According to LDA, Mg-doped rutile TiO2 with 2 Mg replacing Ti and 2 O vacancies per 8 formula units (lowest-energy configuration found, relaxed to zero stress, space group P1, parent rutile axes with a ≤ b) (remark: the same calculation in r2SCAN+rVV10 missed its lab check; the rutile cell is probably only metastable; undoped rutile TiO2 comes out much too soft) has a Δε_soft/ε_ion along c of 0.18.